DFT results

Q: What does PET-MAD corrected by r2SCAN+rVV10, by classical dynamics give for Na3YCl6 (#163) (element: Na, temperature: 600, vacancies: 2) (remark: an upper limit)?
A: The log₁₀ D*(Na) (value or upper bound, 600 K, 2% Na vacancies, MD with a DFT-corrected MLIP) is -5.94 cm²/s and the log Na-ion conductivity (or upper bound) at 600 K with 2% Na vacancies is -0.64 log₁₀ of S/cm.

Task: estimate the r2SCAN result for a PdAgAu(013) slab (#44).
Answer: surface energy per unit area 1.1 J/m²

Q: What does PBE give for ThSb (#225)?
A: The crystal density is 9.09 g/cm³, the energy above the lowest-energy combination of other phases is -25 meV atom⁻¹, the cohesive energy Ec is 5.40 eV atom⁻¹ and the density of states at the Fermi level is 0.81 per eV per atom.

Task: estimate the r2SCAN+rVV10 result for alpha-Ta5Si3 (I4/mcm).
Answer: net magnetic moment μ 0.0 μB per atom